Simulation summary

crystal & symmetry & method & theoretical least direct gap [eV] \\
\hline
MgTeO$_{3}$ & P6$_{3}$mc & HSE06 & 5.74 \\